Simulation summary

- amorphous In-Ga-O with In:Ga = 1:1, O atom (bonded to 2 In and 1 Ga; to 1 In and 2 Ga without the defect; 2.62 Å from the defect) at interstitial H (charge +1; as a hydroxyl; nearest metals In at 2.5 Å, In at 2.6 Å, In at 2.7 Å, Ga at 2.8 Å and Ga at 2.8 Å): LAK on r2SCAN geometries (remark: such values missed their lab check; a learned potential made the glass; includes a lasting rearrangement of the glass) ¹⁷O quadrupole coupling C_Q (eQV_zz/h) 4.78 MHz
- Al(acac)(CH3)2 adsorbed on Al-terminated Ni2Al3(10-11), acac: acetylacetonate: rev-vdW-DF2 shortest adsorbate-to-substrate C–Al bond distance 2.13 Å, shortest adsorbate-to-substrate O–Al bond distance 1.88 Å, aluminum–carbon bond length in the adsorbate 1.97 Å, max. C-C bond length (adsorbate) 1.52 Å, maximum Al–O bond distance in the adsorbate 1.90 Å, maximum C–O bond distance in the adsorbate 1.49 Å
- pristine Cu(100), P atom (bonded to 3 H, and to Cu of the surface) of intact adsorbed PH3, coverage 0.99 per nm²: RPBE ΔSCF on r2SCAN+rVV10 geometries (remark: its lab check passed, but had no case like this) P 2p3/2 BE (vs. EF, one-point calibration to experiment) 131.05 eV
- zinc-blende ZnS [F-43m], Bi on S's site: r2SCAN with HSE06 band edges (remark: this method missed its lab check) q_max (stable charge states) 2 e, lowest charge state that is stable -1 e
- Nb (niobium) [Im-3m], Pd interstitial migration: optB86b-vdW on r2SCAN geometries (remark: not checked against measurements; activation energies built on it missed their lab check) migration barrier in all three dimensions 0.21 eV
- N substituting for O near the a-SiO2/a-InGaZnO4 interface, 5.5 Å into the amorphous SiO2 from interface 1, at a site bonded to 2 Si: r²SCAN (remark: one site in one model; one charge is only metastable; the same calculation in HSE06 missed its lab check) E(0/-1) − EV, with EV of amorphous InGaZnO4 1.96 eV
- IrAl [Pm-3m], Os migration by the vacancy mechanism, on Ir's site, paired with a vacancy of Ir: optB86b-vdW on r2SCAN geometries (remark: not checked against measurements; an upper bound; activation energies built on it missed their lab check) migration barrier in all three dimensions 5.52 eV, highest transition-state energy among the impurity hops, referenced to the ground-state impurity–vacancy complex 4.91 eV
- ZnEt2 adsorbed on bare Ge(111), with adatoms and rest atoms (2×2), coverage 0.60 per nm², intact: r2SCAN+rVV10 (remark: this method missed its lab check; at best metastable, as a reacted form is lower in r2SCAN+rVV10) adsorption energy (negative if bound) -0.70 eV
- hydroxylated (101) face of α-cristobalite SiO2 with 4.9 OH nm⁻² present as single silanols, band of the torsion of CH3 bonded to N (mixed with the skeletal bend at Hf bonded to three N and O; rock of CH3 bonded to N; 2 modes per cell) at the reacting site after the step Zn-O-H* + Hf(NMe2)4 → Zn-O-Hf(NMe2)3* + HNMe2 (earlier: ZnMe2 binds at O-H and loses Me as CH4, then H2O replaces the grafted group's Me with OH, releasing CH4), 1.6 nm² cell: rev-vdW-DF2 (remark: such values missed their lab check in r2SCAN+rVV10; the product may have lower forms) mean harmonic wavenumber weighted by IR intensity 303 cm^-1
- β-Si3N4 [P63/m], Hf on Si's site next to a vacancy of N, charge -2, spin 1/2, on the N site with 3 Si at a mean 1.74 Å, about Cs symmetry, nucleus: N with 3 Si at 1.71 to 1.82 Å, 3.84 Å from the atom with the most spin, mean of 2 alike: HSE isotropic hyperfine parameter A_iso of ¹⁴N 9.71 MHz, ¹⁴N anisotropic hyperfine constant b (A∥ = a + 2b) 0.78 MHz, CQ(¹⁴N) -2.33 MHz, η 0.16, Voronoi atomic spin population ρ 0.023 electrons, PAW-sphere s spin population of the atom 0.003 electrons
- amorphous In-Zn-O with In:Zn = 1:2, O atom (bonded to 1 In and 3 Zn; 3.16 Å from the defect) at an O vacancy (charge +2; the missing O was bonded to 1 In and 3 Zn; nearest metals Zn at 1.8 Å, In at 2.5 Å, Zn at 2.5 Å, Zn at 2.6 Å and In at 3.3 Å): LAK on r2SCAN geometries (remark: such values missed their lab check; a learned potential made the glass; includes a lasting rearrangement of the glass) ¹⁷O quadrupole coupling C_Q (eQV_zz/h) 2.26 MHz
- gas-phase dissociative electron attachment e⁻ + Se(NEt2)(OH) → Se(OH)⁻ + NEt2: B2GP-PLYP-D3(BJ)//ωB97X-D3(BJ) (remark: not checked against measurements) reaction threshold energy from thermochemistry at 0 K 0.54 eV
- gaseous Sn(OH)(iPr-amd), name: (N,N'-diisopropylacetamidinato)(hydroxo)tin: binary-encounter-Bethe (BEB) theory on G0W0 levels//ωB97X-D3(BJ) (remark: not checked against measurements) incident electron energy at maximum ionization cross section 73 eV
- otherwise clean AlN(10-10) surface, reaction H* + H* → H2(g) (recombinative desorption) at two top atoms that face each other across a trough (Al-H and N-H), 1.23 nm² cell: transition-state theory on HSE06-D3(BJ)//r2SCAN+rVV10 (remark: r2SCAN+rVV10 missed its lab check on barriers; the products lie above the transition state) log10 k (k in s⁻¹) at 1100 °C 8.8, log10 k (k in s⁻¹) at 1350 °C 9.5, log10 k (k in s⁻¹) at 1600 °C 10.0
- θ-alumina [C2/m], Hf–H complex (Hf_{Al}–H_{i}), charge 0, Cs symmetry: PBEsol at r2SCAN's lattice ⟨d(H–Al)⟩ (defect H, 2 neighbors, 100-site cell, 1 k-point) 1.789 Å
- bilayer of BiTeBr (Te-Bi-Br from the bottom) in AbC AcB stacking, sites lettered from the bottom, anions in capitals: r2SCAN+rVV10 (remark: not checked against measurements) potential step ΔV (upper minus lower vacuum) -1583.3 mV, sheet density of electrons donated by the lower layer to the upper layer -0.71 ×10¹² cm⁻²